Simulation summary

At the r2SCAN meta-GGA level, Rb2HfF6 (C2/c) shows a formation energy from the elements of -3.7 eV per atom.

At the r²SCANh level, Pb2BaTeO6 (R-3) shows a formation energy from the elements of -1.6 eV per atom.